formula, symmetry, case, method, result, expt.
ZnCd3S3Se, Pm, uniaxially strained by +1.5% along [010], r²SCAN, length of lattice vector a 6.697 Å; b-axis lattice constant 4.181 Å; cell parameter along the c axis 7.094 Å; density ρ 4.830 g cm⁻³; mean distance to the closest neighbouring atom 2.458 Å; minimum first-shell distance around Cd 2.536 Å, -
Ge3Si, P-4m2, uniaxially strained by +1% along [001], PBE, length of lattice vector a 4.002 Å; cell parameter along the c axis 5.726 Å; density ρ 4.453 g cm⁻³; mean distance to the closest neighbouring atom 2.450 Å; minimum first-shell distance around Si 2.439 Å; first-shell Si bond distance (max.) 2.439 Å, -
NiMo3Ti2, Cm, P = 1.5 GPa, PBE, length of lattice vector a 9.246 Å; b-axis lattice constant 2.645 Å; cell parameter along the c axis 8.436 Å; density ρ 8.060 g cm⁻³; mean distance to the closest neighbouring atom 2.623 Å; minimum first-shell distance around Mo 2.590 Å, -
PbBr2, P42/mnm, -, PBEsol, length of lattice vector a 7.050 Å; cell parameter along the c axis 4.515 Å; density ρ 5.431 g cm⁻³; mean distance to the closest neighbouring atom 2.999 Å, PbBr2 (Pnma): density = 6.66 g/cm³ (298 K)
SnMn2BaO6, P4/mmm, P = 6 GPa, PBEsol, length of lattice vector a 3.807 Å; cell parameter along the c axis 7.554 Å; density ρ 7.005 g cm⁻³; mean distance to the closest neighbouring atom 2.039 Å; minimum first-shell distance around O 1.855 Å; first-shell O bond distance (max.) 1.922 Å, -
NiFeB, Ima2, (001) plane strained biaxially by +3.6%, PBEsol, length of lattice vector a 4.337 Å; b-axis lattice constant 5.168 Å; cell parameter along the c axis 4.803 Å; density ρ 7.732 g cm⁻³; mean distance to the closest neighbouring atom 2.122 Å; minimum first-shell distance around Fe 2.137 Å, -
CrNa2SiO5, Pmmn, -, PBE+U, length of lattice vector a 6.331 Å; b-axis lattice constant 6.619 Å; cell parameter along the c axis 5.178 Å, -
Zr3N2O3, Cmc21, (100) plane strained biaxially by +1%, PBEsol, length of lattice vector a 3.917 Å; b-axis lattice constant 10.80 Å; cell parameter along the c axis 10.84 Å; density ρ 5.065 g cm⁻³; mean distance to the closest neighbouring atom 2.077 Å; minimum first-shell distance around O 2.058 Å, -